Calculated properties

Formula & Symmetry & System & Theory & Remark & Result \\
\hline
θ-aluminium oxide & - & interstitial La diffusion, path: the lowest for long-range travel along one line, charge +3 & GGA-PBEsol & not checked against measurements & migration barrier 1.50 eV \\
θ-TaN(0001), with a full layer of NH in the places of the next N & - & surface N atom (bonded to 3 Ta, and to Ta of the adsorbate; 0.1 Å above the adsorbate-free surface's top heavy atom) beside the adsorbed product of the step N-TaCl4* + H → N-TaCl3* + HCl (earlier: TaCl5 binds at N-H and loses Cl as HCl), areal coverage of 1.12 per square nanometer & PBEsol ΔSCF on r2SCAN+rVV10 geometries & its lab check passed, but had no case like this; an idealized termination; the program warned about the relaxation's electronic state; the slab is probably too thin, so it may be 0.4 eV off; the product may have lower forms & core-level N 1s binding energy (from the Fermi level, calibrated to one measured line) 396.64 eV; core-level N 1s binding-energy shift (relative to the substrate's own line) -1.59 eV \\
Zn substituting for Ti in amorphous Ti47N33O20 & - & averaged over sites & RPBE on r2SCAN geometries & not checked against measurements; a learned potential made the glass; only 1 site gave a value; sites were chosen for an easy hop of the host's atom & binding energy to a neighbouring Ti vacancy (positive if they attract) -0.15 eV \\
Al(N(CH3)2)F2 adsorbed at the Al termination of D0₂₃ ZrAl3(110) & - & - & rev-vdW-DF2 & this method missed its lab check on binding energies & harmonic free energy of adsorption at 10 Pa (200 °C) -1.24 eV; harmonic free energy of adsorption at 10 Pa (300 °C) -0.96 eV; harmonic free energy of adsorption at 10 Pa (400 °C) -0.67 eV \\
[Fe(C5H7O2)(OH)(H2O)2]⁰(aq) & - & distorted trigonal bipyramidal, quintet, ligand bound by 2 carbonyl O; ligand, in any protonation state: acetylacetonate & ωB97M-V/SMD//B3LYP-D4 with no outer waters & - & intrinsic atomic orbital charge on Fe 1.39 e; intrinsic atomic orbital charge on the acetylacetonate ligand -0.75 e; intrinsic atomic orbital charge on the hydroxide ligand -0.78 e; mean intrinsic atomic orbital charge per water ligand 0.07 e; intrinsic atomic orbital charge on the most positive H 0.432 e; spin population on Fe 3.75 \\
Ni2Si & Pnma & interstitial Fe & PBEsol on r2SCAN geometries & not checked against measurements; it pushes an atom of Ni off its site & solution energy (against bulk Fe) 3.38 eV \\
oxidation of the Si-H bond of Si(OSiH3)(SiH3)2-H by H2O2 in aqueous NH3-containing solution, Si(OSiH3)(SiH3)2-H modelling native SiOx on Si & - & multi-step oxidation pathway, 3 extra explicit waters, 1 mol L⁻¹ pre-associated etchant & ωB97M-V/C-PCM//B3LYP-D4 & this method missed its lab check; probably too high, as this functional overestimates saddles with a long O-O bond & Gibbs energy barrier at 25 °C (largest rise from the reactants or any minimum reached first) 83.8 kJ/mol; log10 of the Eyring rate per bond in s⁻¹ (25 °C, 1 mol/L of preassociated etchant) -1.9 \\
zinc blende gallium(III) arsenide & - & Hg_{Ga} center, charge -1, atom: As with 3 Ga at 2.41 Å and 1 Hg at 2.59 Å, 2.6 Å from the defect & HSE06 ΔSCF on r2SCAN geometries & such values missed their lab check; one k-point can split like atoms by about 0.3 eV & core-level As 3d binding-energy shift (relative to the perfect crystal) -0.56 eV \\
transition state of the gas-phase oxidative addition NbHCp2 + CH3OH → NbH2(CH3O)Cp2 & - & singlet-state reaction & ωB97X-D3(BJ) & - & O-H distance (breaking bond) 1.34 Å; O-H Mayer bond order (breaking bond) 0.30; Nb-O distance (forming bond) 2.23 Å; Nb-O Mayer bond order (forming bond) 0.42; Nb-H distance (forming bond) 1.77 Å; Nb-H Mayer bond order (forming bond) 0.55 \\
thermal ALD of RhSi on Si-terminated MnP-type RhSi(011) (axes b < a < c) from Rh(CH2CHCH2)3, then SiH3N(CH3)2 & - & doses: 10 Pa for 2 s then 100 Pa for 10 s, with 5 s purges & a mean-field microkinetic model on optB88-vdW//rev-vdW-DF2 (worse than guessing on published processes) & this model missed its lab check; growth from the precursor alone may be false; the precursor already loosens a ligand as it lands; the model has no sink for the precursor's carbon, so any that stays limits growth; near this end, the deposit may be partly another silicide or the metal & lowest temperature of the ALD window (scanned from 50 to 400 °C) 50 °C \\
amorphous In-Ga oxide (In:Ga = 2:1) & - & O atom (bonded to 4 In; 2.92 Å from the defect) at an O vacancy holding two H (charge +2; as one H on metal and a hydroxyl; the missing O was bonded to 2 In and 2 Ga; nearest metals Ga at 1.8 Å, Ga at 1.9 Å, In at 2.7 Å, In at 3.2 Å and Ga at 3.5 Å) & r²SCAN & not checked against measurements; a learned potential made the glass; includes a lasting rearrangement of the glass; without the cell's charged background, about 0.2 eV higher per unit of positive charge; with the core hole its sign may differ & initial-state O 1s binding-energy shift (relative to its element's mean in the defect-free film) 0.05 eV; initial-state O 1s binding-energy shift (relative to the same atom without the defect) -0.29 eV \\
F-terminated m-HfO2(-111) (18.3 F nm⁻²) & - & O atom (bonded to C, and to Hf of the surface) of intact adsorbed EtCOOH, areal coverage of 0.76 per square nanometer & HSE06 ΔSCF on r2SCAN+rVV10 geometries & its lab check passed, but had no case like this; the surface is metastable, as it has a lower form; a bond of the surface opens & core-level O 1s binding energy (from the vacuum level of the adsorbate-free surface, calibrated to one measured line) 539.25 eV; core-level O 1s binding-energy shift (relative to the substrate's own line) 1.30 eV \\
amorphous In-Ga-Zn oxide (In:Ga:Zn = 1:2:1) & - & Ga atom (bonded to 4 O; 2.93 Å from the defect) (the lower in coupling of 2 such) at an O vacancy holding one H (charge -1; as H on metal; the missing O was bonded to 2 Ga and 1 Zn; nearest metals Ga at 1.4 Å, Ga at 2.1 Å, Zn at 2.6 Å, Ga at 2.9 Å and Ga at 3.1 Å) & r²SCAN & such values missed their lab check; a learned potential made the glass; it may ionize in a larger cell; metals trap two of the electrons, and in HSE06 such forms are almost never as stable as charge +1 & quadrupole coupling C_Q of ⁷¹Ga 10.5 MHz; field-gradient asymmetry η 0.65 \\
amorphous In-Ga-Zn oxide (In:Ga:Zn = 1:3:6) & - & In atom (with a share of the trapped electrons; neighbours O at 2.14, 2.18 and 2.23 Å; nearest metal Ga at 2.65 Å; 2.83 Å from the defect) at interstitial H (charge -1; as a hydroxyl; nearest metals Zn at 2.6 Å, Zn at 2.6 Å, Zn at 2.6 Å, Ga at 2.7 Å and Zn at 2.7 Å) & LAK ΔSCF on r2SCAN geometries & not checked against measurements; a learned potential made the glass; metals trap two of the electrons, and in HSE06 such forms are almost never as stable as charge +1; includes a lasting rearrangement of the glass; without the cell's charged background, about 0.2 eV higher per unit of positive charge & core-level In 3d binding-energy shift (relative to its element's mean in the defect-free film) -0.13 eV \\
SnO2(110) (rutile, fluorinated, F coverage 9.3 nm⁻²) & - & reaction Sn(OCH3)4* → Sn vacancy + Sn(OCH3)4(g) at a top Sn atom (originally bonded to 5 O and 1 F), 1.29 nm² slab cell & RPBE//r2SCAN+rVV10 & not checked against measurements; a state may be metastable; sensitive to the slab's thickness & desorption energy of the etch product 0.56 eV \\
H-terminated Si(110) (apart from the reaction site) & - & band of the Si-H stretch of SiH bonded to three Si (4 modes per cell) beside the reacting site before the step SiCl4(g) → SiCl3* + Cl* (at two bonded surface atoms (bare Si and bare Si)), 1.3 nm² per periodic cell & rev-vdW-DF2 & - & mean length of the stretching bonds 1.508 Å \\
homolysis of the NbCl4(thf)–Cl bond in gas-phase NbCl5(thf) & - & thf: tetrahydrofuran & PBE0-D3(BJ)//ωB97X-D3(BJ) & not checked against measurements & bond dissociation energy at 0 K 2.88 eV \\
GaSb (gallium(III) antimonide) & F-43m & Ga-site Cu at the 90° Sb-core Shockley partial, Burgers vector 1/6⟨112⟩, line along ⟨110⟩, glide plane (111), core structure: glide set, with the double-period reconstruction, one defect per 17.3 Å of line & r²SCAN & this method missed its lab check in Si; includes the potential of a charged line, which depends on the cell & binding energy to the dislocation (positive if they attract, Fermi level 0.07 eV above the valence band) 0.75 eV; binding energy to the dislocation (positive if they attract, Fermi level 0.35 eV above the valence band) 0.82 eV \\
InGaZnO4 (indium gallium zinc oxide) & P2/m & V_{O} center, Ga and Zn ordered in rows, charge +1, spin 1/2, on the O site with 3 In and 1 Zn at a mean 2.12 Å, about Cs symmetry, nucleus: In with 6 O at 2.15 to 2.21 Å, 5.81 Å from the atom with the most spin & HSE & this charge is never the stable one; the isotropic part lacks core polarization & principal ¹¹⁵In hyperfine value (smallest in size) 45.7 MHz; principal ¹¹⁵In hyperfine value (middle in size) 46.3 MHz; principal ¹¹⁵In hyperfine value (largest in size) 47.2 MHz \\
uptake of one C4H7NO4 molecule by [Zr(OH)4(H2O)2](aq) to produce [Zr(C4H5NO4)(OH)2(H2O)2](aq) with loss of 2 H2O & - & ligand, in any protonation state: iminodiacetate & DLPNO-CCSD(T)/CBS//B3LYP-D4 plus ωB97M-V/SMD solvation with no outer waters & not checked against measurements, and ωB97M-V/SMD's mean absolute error on binding constants is 9.3 log units & log10 of the equilibrium constant at 25 °C 15.8 \\
F diffusion along the coherent interface of W(001) with TiN(001) & - & lattices matched 1:1 by surface cells, in-plane rotation 0°, TiN lattice strained to fit by 5.9% and 5.9% & r²SCAN & this method missed its lab check; an idealized interface; metastable, as the host can rebuild around the defect & segregation energy from its most stable site in bulk W (negative if bound) -2.11 eV \\
cubic yttrium(III) oxide & - & Si_{Y}-Ge_{Y}, most favourable atomic arrangement for each defect charge & HSE & not checked against measurements & lowest principal value of the elastic dipole (positive if it expands the crystal) (charge +2, Fermi level at the valence band top) -27.6 eV; middle principal value of the elastic dipole (positive if it expands the crystal) (charge +2, Fermi level at the valence band top) -21.9 eV; highest principal value of the elastic dipole (positive if it expands the crystal) (charge +2, Fermi level at the valence band top) -13.0 eV \\
a (110) superlattice of perovskite SrTiO3 and SrZrO3 & - & 3 and 1 cation planes in turn, stress-free, space group P21, pseudocubic axes a ≤ b, single domain at 0 K and fixed strain & LDA & the same calculation in r2SCAN+rVV10 missed its lab check; the cell is polar, so this may be a frozen ferroelectric's response; omits the quantum motion that keeps real SrTiO3 non-polar & permittivity between fields of ±1 MV/cm (normal to the layers) 81.0; polarization induced by 1 MV/cm (normal to the layers) 7.08 μC/cm²; energy density stored at 1 MV/cm (normal to the layers) 3.51 J/cm³ \\
W & Im-3m & step along [010] on the (100) surface, unreconstructed, one layer high, from the vicinal (901) surface with terraces 14.2 Å wide, mean over the W atoms with 9 neighbours within 3.28 Å & GGA-PBEsol & - & outward displacement from the bulk site (normal to the vicinal surface) -0.16 Å; mean change in its bond lengths from the bulk -2.1 %; centre of its occupied d states (relative to the Fermi level) -2.05 eV \\